First-principles data

According to Stillinger-Weber (force field), Hg3ZnSe2Te2 (R3m) has a lowest ω$_{opt}$(Γ) (< 0 if imaginary) of 29.07 cm-1.
At the PET-MAD-S 1.6 (machine-learned potential) level, SnCaS$_3$ (Cmcm) (same cell size and shape as SrSnS$_3$) shows an incompressibility of 48 GPa.
At the PBEsol+DMFT level, NiGe$_3$S$_2$Te$_2$ (R$\bar{3}$m) shows a long-time d-shell moment in the paramagnet (maximum over sites) of 0.550 μ_B, a largest instantaneous d-shell moment m$_{inst}$ of 1.036 μ_B and a quasiparticle mass enhancement of 1.872.
According to SevenNet-0 (machine-learned potential), Ru$_2$V$_3$ (P4/mmm) (biaxially strained by -1% in the (110) plane) has an atomic volume of 13.5 A^3/atom.
According to DFT (LDA), HfZrMn4 (F-43m) (spins up-up-down-down) has a DOS near E$_F$ (about ±0.2 eV) of 1.698 states/eV per atom and an energy difference ΔE with respect to the FM-initialised solution of 9.605 meV per Mn atom.
At the hybrid DFT (HSE06) level, 2H delafossite AlAgO$_2$ (under biaxial strain of +2.4% in the (11$\bar{2}$0) plane, other dimensions fixed) shows an average nearest-neighbour interatomic distance of 1.991 angstrom, a distance from aluminum to the closest atom in its first coordination shell of 1.935 angstrom and a longest Al–X distance (X = first-shell neighbor) of 1.968 angstrom.
At the r²SCAN+D3(BJ) level, C$_{18}$H$_{12}$F$_4$ (P$\bar{1}$) (remark: doubtful) shows an average electron effective mass of 1.51 m₀.
At the r²SCAN+D3(BJ) level, Ge$_3$Cl$_8$ (F$\bar{4}$3c) (pressurized to 2 GPa) shows an average electron effective mass of 1.13 m₀.
At the DFT-PBEsol level, SrNiYTaO6 (F-43m) (remark: doubtful: two programs disagree under PBEsol) shows an average electron effective mass of 0.71 m₀.
According to r²SCAN+D3(BJ), C$_2$HCl$_5$ (Pnma) (+2.4% uniaxial deformation along [001], cell otherwise fixed) has an average nearest-neighbour interatomic distance of 1.573 angstrom, a distance from chlorine to the closest atom in its first coordination shell of 1.768 angstrom and a longest Cl–X distance (X = first-shell neighbor) of 1.778 angstrom.
According to SCAN+rVV10, ordered Zr$_{0.75}$Ti$_{0.25}$Se (Fdd2) (biaxially strained by -2.4% in the (100) plane) has a DOS near E$_F$ (about ±0.4 eV) of 0.469 states/eV per atom.
At the DFT-PBEsol level, SnPdAg$_2$ (P2$_1$/m) (shear strain of +4.5% between the [010] and [100] directions) shows a DOS near E$_F$ (about ±0.2 eV) of 0.350 states/eV per atom, an energy difference ΔE with respect to the unstrained lattice of 1.396 meV per atom and a shearing stress of 0.618 GPa.
At the hybrid DFT (HSE06) level, TaLaSr$_2$O$_6$ (C2/m) shows a formation enthalpy of -3.22 eV/atom.
According to hybrid DFT (HSE06), SnY$_4$PTe$_2$ (Imma) has an atomic volume of 27.9 A^3/atom.
At the DFT (r2SCAN) level, WRu2Ni3Al4 (P4mm) shows a ρ of 8.758 g/cm^3, an average nearest-neighbour interatomic distance of 2.521 angstrom, a lattice constant a of 2.932 angstrom, a c lattice constant of 14.78 angstrom and an average of the 14 shortest interatomic distances from the W site of 2.799 angstrom.
At the AM05 level, beta-HgS (F-43m) shows a reflectance (589 nm) of 30.01 %, a RI at 589 nm of 3.139, a k (589 nm) of 0.899, a RI at 193 nm of 2.073 and a k (193 nm) of 1.175. As measured, HgS (F-43m) has a refractive index of 3.37 (at 589 nm, cation coordination 4, mean if anisotropic).
According to SCAN, VY$_2$AsO$_8$ (I$\bar{4}$) has a calculated electronic band gap of 3.35 eV.
According to r²SCAN+SOC, EuMgSb (I4/mmm) has a DOS near E$_F$ (about ±0.2 eV) of 1.496 states/eV per atom, a maximum local spin moment of 6.496 μ_B and a largest absolute orbital contribution to an atom's magnetic moment of 0.322 μ_B.
According to MS-B86bl, In$_8$Co (P$\bar{6}$2m) (under biaxial strain of +1.5% in the (0001) plane, other dimensions fixed) has a DOS near E$_F$ (about ±0.2 eV) of 0.463 states/eV per atom.
According to PBEsol0, ordered InP$_{0.2}$As$_{0.8}$ (Imm2) (remark: doubtful: the k-mesh, or the interpolation on it, may be too coarse) has a calculated min. direct gap of 0.949 eV.
At the DFT (r2SCAN) level, Pt$_2$Rh$_3$Fe$_2$ (C2/m) (remark: not the ground state) shows a formation enthalpy of -0.18 eV/atom.
According to DFT (r2SCAN), Mn$_4$N (Pm$\bar{3}$m) (under biaxial strain of +3% in the (110) plane, other dimensions fixed) has a calculated electronic band gap of 0.00 eV.
According to SG4, Ni$_2$HfSi$_2$ (I4/mmm) (-1% axial strain in the [110] direction) has a DOS near E$_F$ (about ±0.2 eV) of 0.541 states/eV per atom, an energy difference ΔE with respect to the unstrained lattice of 0.871 meV per atom and a uniaxial stress σ (positive in tension) of -2.285 GPa.
According to hybrid DFT (HSE06), VTiHfTe$_6$ (P3m1) has a magnetic moment per atom of 0.14 μB per atom.